## Pd3Pt3Ge8 (Pm), Pm order with 75% unlike pairs
TM results
remark: doubtful: it includes the strain energy of another functional's geometry
formation energy per atom: -0.33 eV per atom

## K2Cu2TiSe4 (C222)
PBEsol results
formation energy per atom: -0.95 eV per atom